HfSb$_{2}$ (space group No. 139)
functional: optB88-vdW
calculated band gap: 0.00 eV

A15 Zr$_{3}$Au (space group No. 223)
functional: rMS-RPBEl
calculated band gap: 0.00 eV
measured: band gap 0 eV (a metal, no gap)

LiAg$_{2}$Si (space group No. 225)
functional: r²SCAN+rVV10
density of states within about 0.2 eV of the Fermi level: 0.231 states/eV per atom
mean Fermi velocity: 11.46 10⁵ m/s

In2Al4N3P3 (space group P3m1)
functional: PBEsol
elastic constant C44: 38.76 GPa
Poisson's ratio (Hill average): 0.314
Vickers hardness (empirical estimate): 6.912 GPa
longitudinal speed of sound in a polycrystal: 6.587 km/s
transverse speed of sound in a polycrystal: 3.433 km/s
elastic Debye temperature: 446.2 K

ordered ZnS$_{0.4}$Se$_{0.2}$Te$_{0.4}$ (space group No. 160), +1.5% [1$\bar{1}$00] uniaxial strain, lateral dimensions fixed
functional: r²SCAN
calculated smallest direct gap: 0.799 eV

HfMo2C2N (space group P3m1)
functional: PET-OMat-S (machine-learned potential)
remark: doubtful: the cell is unstable against strain in DFT
shear modulus (Hill average): 56.80 GPa
Young's modulus (Hill average): 157.4 GPa
elastic constant C11: 355.1 GPa
elastic constant C12: 231.2 GPa
elastic constant C13: 143.5 GPa
elastic constant C33: 330.3 GPa

Li2BaSrSb2 (space group P-3m1), on the lattice of Li2BaCaSb2
functional: HSEsol+SOC
calculated smallest direct gap: 1.051 eV

ordered AlAs$_{0.25}$Sb$_{0.75}$ (space group No. 121), keeping the Ga$_{4}$AsSb$_{3}$ lattice
functional: HSE06
calculated band gap: 1.65 eV

YGaAlN$_{3}$ (space group No. 186)
functional: PBEsol
static permittivity: 12.0

ZrV$_{2}$Ru$_{3}$ (space group No. 123)
functional: r²SCAN
energy of formation: -0.40 eV/atom

ZnInAsSe (space group R3m)
functional: PET-OMat-S (machine-learned potential)
lowest optical phonon at the zone centre (negative if imaginary): 44.47 cm⁻¹
mean lattice thermal conductivity at 300 K: 7.596 W/(m K)
lattice thermal conductivity across the c axis at 300 K: 7.272 W/(m K)
lattice thermal conductivity along the c axis at 300 K: 8.243 W/(m K)
mean lattice thermal conductivity at 300 K with a single isotope of each element: 7.676 W/(m K)

LuAl$_{2}$N$_{3}$ (space group No. 44)
functional: r²SCAN+rVV10
volume: 12.2 Å³/atom

K$_{3}$Ta$_{2}$NbO$_{9}$ (space group No. 164)
functional: r²SCAN+D3(BJ)-ATM
mean electron mass: 0.43 m_e

gamma-GaSe
functional: LDA
remark: without LO-TO splitting
top optical phonon: 316 cm-1
measured: highest zone-centre phonon 307.4 cm⁻¹ (γ, single crystal, 298 K, A1 mode, Raman scattering)

MgSc2In (space group Fm-3m)
functional: r²SCAN
volume: 22.4 Å³/atom

CdInSbTe (space group No. 160)
functional: HSE06
calculated band gap: 0.72 eV

1T-VTe$_{2}$ (space group No. 164), [1$\bar{1}$00], [11$\bar{2}$0] shear strain component = +4.5%
functional: rVV10
calculated band gap: 0.00 eV

MgMoN2 (space group P63/mmc), +1.6% uniaxial strain along [11-20]
functional: PET-OMat-S+D3(BJ) (machine-learned potential)
energy relative to the unstrained cell: 3.744 meV/atom
uniaxial stress, positive in tension: 7.949 GPa

VIr$_{2}$Ni$_{2}$ (space group No. 12)
functional: r²SCAN+rVV10
energy of formation: -0.25 eV/atom

MgHgSi2Sb4 (space group I-4)
functional: PBEsol
remark: doubtful: the gap is so narrow that the bands may be inverted
mean electron mass: 0.03 m_e

Ge3P4 (space group Fd-3m)
functional: r²SCAN+rVV10
volume: 19.1 Å³/atom

YLuNi$_{2}$Sb$_{2}$ (space group No. 115)
functional: r²SCAN
calculated band gap: 0.34 eV

Li$_{2}$ZrI$_{6}$ (space group No. 148)
functional: r²SCAN+D3(BJ)
mean electron mass: 1.64 m_e

Ga3Pt2 (space group P-3m1)
functional: r²SCAN
density of states within about 0.2 eV of the Fermi level: 0.229 states/eV per atom